[rev-vdW-DF2] surface reaction COOH_ads → CO2_ads + H_ads on Ru(0001) with 11.8 × 10¹⁴ cm⁻² of preadsorbed O, 1.02 nm² cell (remark: this method missed its lab check on clean surfaces' barriers; it binds differently on the clean surface): energy of the transition state less that on the clean surface, both relative to the gas = 1.28 eV
[rev-vdW-DF2] reaction Rh(C2H4)2(Cp)* → Rh(C2H4)(Cp)* + C2H4* on Rh(111) precovered with 5.7 NH per nm², 1.57 nm² cell (remark: this method missed its lab check on clean surfaces' barriers; it binds differently on the clean surface): energy of the transition state less that on the clean surface, both relative to the gas = 0.60 eV
[RPBE//rev-vdW-DF2] surface reaction MoO(C6H6)_ads → Mo(C6H6)_ads + O_ads on Mo(110) with 10.7 × 10¹⁴ cm⁻² of preadsorbed O, 1.12 nm² cell (remark: the layer has a lower arrangement that the search missed; the barrier may be far too high, as the path may not begin at the reactant's lowest pose; the layer rearranges into a higher form than its reference, and a lower one may exist; only an estimate, as no saddle converged; it binds differently on the clean surface): energy of the transition state less that on the clean surface, both relative to the gas = 1.79 eV
[RPBE//rev-vdW-DF2] reaction Ir(EtCp)(chd)* → Ir(EtCp)* + chd* on Ir(211) precovered with 1.6 (EtCp) per nm², 1.82 nm² cell, chd: 1,3-cyclohexadiene (remark: it binds differently on the clean surface; the clean surface's value is doubtful): energy of the transition state less that on the clean surface, both relative to the gas = 2.96 eV